formula & symmetry & case & functional & result \\
\hline
molybdenum disulfide (MoS2) & - & nanosheet & DFT (r2SCAN) & valence band maximum below the vacuum level 6.09 eV \\
Ta3AlC2 MAX phase & - & -1% uniaxial deformation along [0001] & LAK & density of states N(E) averaged over approximately E_F ± 0.4 eV 0.165 states/eV per atom \\
orthorhombic calcium hydride & - & - & DFT (r2SCAN) & harmonic average of the effective mass of holes over crystal directions 1.693 m_0 \\
MgCdSSe & R3m & - & WC & harmonic average of the effective mass of holes over crystal directions 0.390 m_0 \\